Computed values

When chalcopyrite AgInSe2 (space group I-42d) (+1% biaxial strain in the (110) plane) is calculated with DFT (PBEsol), the strain energy per atom is 1.257 meV/atom and the mean biaxial stress (tension positive) is 0.755 GPa. We ran DFT (PBEsol) on Zn2HgBeSe4 (space group R3m, #160) (+3% [0001] uniaxial strain) and found that its strain energy per atom is 6.210 meV/atom and its stress along the uniaxial loading direction (positive for tension) is 3.067 GPa. We ran HSE06 hybrid DFT on SnMn16Ge (space group C2/m, #12) (uniaxially strained by +3.6% along [010], zero transverse strain) and found that its strain energy per atom is 17.05 meV/atom and its stress along the uniaxial loading direction (positive for tension) is 12.72 GPa. When Nb6V (space group R-3) (+1.5% biaxial strain in the (0001) plane) is calculated with GFN1-xTB (tight binding), the strain energy per atom is 6.704 meV/atom and the mean biaxial stress (tension positive) is 3.107 GPa. When beta-HgS (space group F-43m) (-3.6% uniaxial strain along [111]) is calculated with PET-OMat-S+D3(BJ) (machine-learned potential), the strain energy per atom is 6.621 meV/atom and the stress along the uniaxial loading direction (positive for tension) is -2.169 GPa. When TcRb3O4 (space group I-42m, #121) (+1% [100] uniaxial strain) is calculated with DFT (PBEsol), the strain energy per atom is 0.301 meV/atom and the stress along the uniaxial loading direction (positive for tension) is 0.484 GPa. When Hg2Cs2Br2I3Cl (space group Pm, #6) (-0.8% [001] uniaxial strain) is calculated with DFT (PBEsol), the strain energy per atom is 0.068 meV/atom and the stress along the uniaxial loading direction (positive for tension) is -0.031 GPa. We ran r2SCAN+rVV10 on Ga4Pb4GeS12 (space group P-421c, #114) (+2.4% (001) biaxial strain) and found that its strain energy per atom is 6.063 meV/atom and its mean biaxial stress (tension positive) is 1.622 GPa. We ran r2SCAN+D4 on Al3Ga3P4N2 (space group P3m1, #156) (-2.4% (11-20) biaxial strain) and found that its strain energy per atom is 15.00 meV/atom and its mean biaxial stress (tension positive) is -6.125 GPa. When NiIr2 (space group P-3m1, #164) (-1.5% (11-20) biaxial strain) is calculated with MACE-MPA-0 (machine-learned potential), the strain energy per atom is 11.37 meV/atom and the mean biaxial stress (tension positive) is -9.219 GPa. When HfBa2GeO6 (space group P4/mmm, #123) (+2% [100] uniaxial strain) is calculated with DFT (PBEsol), the strain energy per atom is 4.115 meV/atom and the stress along the uniaxial loading direction (positive for tension) is 4.879 GPa. We ran MEAM (force field) on MnNi5 (space group P-62m) (-2.25% biaxial strain in the (0001) plane, other dimensions held) and found that its strain energy per atom is 17.41 meV/atom and its mean biaxial stress (tension positive) is -11.81 GPa. When WMoSi3C5 (space group R3m) (-4.5% biaxial strain in the (0001) plane) is calculated with MACE-MPA-0 (machine-learned potential), the strain energy per atom is 55.38 meV/atom and the mean biaxial stress (tension positive) is -19.28 GPa. We ran HSE06 hybrid DFT on WSc6O12 (space group R-3, #148) (-2.4% (0001) biaxial strain) (remark: doubtful: two programs disagree under PBEsol) and found that its strain energy per atom is 14.74 meV/atom. When Cs2PdHgBr6 (space group I4/mmm) (-2% uniaxial strain along [100]) is calculated with PET-OMat-S (machine-learned potential), the strain energy per atom is 0.492 meV/atom and the stress along the uniaxial loading direction (positive for tension) is -0.248 GPa. We ran SOGGA11 on In6PAs5 (space group C222, #21) (+2% (100) biaxial strain) and found that its strain energy per atom is 3.360 meV/atom and its mean biaxial stress (tension positive) is 0.979 GPa. We ran DFT-LDA on GaCoGe (space group P4/nmm, #129) (-1.2% (001) biaxial strain) (remark: doubtful) and found that its strain energy per atom is 3.118 meV/atom and its mean biaxial stress (tension positive) is -3.524 GPa. We ran MACE-MPA-0 (machine-learned potential) on LaF3 (space group P63/mmc) (-1% uniaxial strain along [0001]) and found that its strain energy per atom is 0.972 meV/atom and its stress along the uniaxial loading direction (positive for tension) is -2.246 GPa. We ran PET-OMat-S+D3(BJ) (machine-learned potential) on SnGe2SSe5 (space group Cm, #8) (+2.4% (001) biaxial strain) (remark: doubtful: it relaxed to a cell whose proportions differ from the given one's by over 8%) and found that its strain energy per atom is 9.121 meV/atom and its mean biaxial stress (tension positive) is 2.045 GPa. When TiCoGe (space group P-62m) (+0.8% uniaxial strain along [0001]) is calculated with SevenNet-0 (machine-learned potential), the strain energy per atom is 0.231 meV/atom and the stress along the uniaxial loading direction (positive for tension) is 0.665 GPa. We ran MACE-MPA-0 (machine-learned potential) on WIn6O12 (space group R-3, #148) (+2.4% (10-10) biaxial strain) and found that its strain energy per atom is 9.718 meV/atom and its mean biaxial stress (tension positive) is 4.783 GPa. We ran CHGNet 0.3.0 (machine-learned potential) on CoAuNa2O4 (space group Pm, #6) (+2% (100) biaxial strain) and found that its strain energy per atom is 2.029 meV/atom and its mean biaxial stress (tension positive) is 1.085 GPa. We ran r2SCAN meta-GGA on Al2Ga3As5 (space group I-4m2, #119) (-1% (001) biaxial strain) and found that its strain energy per atom is 1.858 meV/atom and its mean biaxial stress (tension positive) is -1.273 GPa. When cubic potassium hexabromotellurate (space group Fm-3m, #225) (-1% [001] uniaxial strain) is calculated with r2SCAN meta-GGA, the strain energy per atom is 0.148 meV/atom and the stress along the uniaxial loading direction (positive for tension) is -0.136 GPa. We ran r2SCAN meta-GGA on TiCaGe2O7 (space group C2, #5) (-1% (001) biaxial strain) and found that its strain energy per atom is 1.667 meV/atom and its mean biaxial stress (tension positive) is -1.879 GPa. When laitakarite (Bi4Se3) (-1.2% [11-20] uniaxial strain) is calculated with vdW-DF3-opt2, the strain energy per atom is 0.538 meV/atom and the stress along the uniaxial loading direction (positive for tension) is -0.488 GPa. We ran r2SCAN meta-GGA on AgCuCdSiTe4 (space group I-4) (+1.6% biaxial strain in the (001) plane) and found that its strain energy per atom is 2.411 meV/atom and its mean biaxial stress (tension positive) is 0.811 GPa. We ran SevenNet-0 (machine-learned potential) on Fe2Sb3 (space group R-3c) (+1.5% biaxial strain in the (0001) plane) (remark: doubtful: it relaxed to a cell whose proportions differ from the given one's by over 8%) and found that its strain energy per atom is 1.923 meV/atom and its mean biaxial stress (tension positive) is 1.050 GPa. We ran DFT (PBEsol) on PbS (lead sulfide) (space group Amm2, #38) (+1.5% (001) biaxial strain) and found that its strain energy per atom is 1.161 meV/atom and its mean biaxial stress (tension positive) is 0.471 GPa. When CsRbNa2Cd2O4 (space group C2) (+2.4% biaxial strain in the (001) plane, other dimensions held) is calculated with PET-OMat-S (machine-learned potential), the strain energy per atom is 6.541 meV/atom and the mean biaxial stress (tension positive) is 2.090 GPa. We ran r2SCAN meta-GGA on PtPd2Au (space group P4/mmm) (+1% biaxial strain in the (001) plane) (remark: doubtful) and found that its strain energy per atom is 1.202 meV/atom. We ran HSE06 hybrid DFT on scheelite strontium tungstate (-3.6% biaxial strain in (110), no Poisson relaxation) (remark: doubtful: two programs disagree under PBEsol) and found that its strain energy per atom is 22.81 meV/atom.